Computed values

Q: What does DFT-r2SCAN give for Cd2SeTe (space group P4/nmm) (+1.5% uniaxial strain along [100])?
A: The average volume per atom is 25.9 A^3/atom.

Task: estimate the r2SCAN+D3(BJ) result for VTiHfSe₆ (space group Cm).
Answer: average volume per atom 22.4 A^3/atom

Task: estimate the DFT-HSE06 result for In₂ScKBr₆ (space group R3) (R3 order with 100% unlike pairs).
Answer: average volume per atom 37.3 A^3/atom

Q: What does SCAN give for Li2Ta2SeTe3 (space group P3m1) (at 4 GPa) (remark: doubtful: the cell isn't fully relaxed)?
A: The average volume per atom is 20.0 A^3/atom.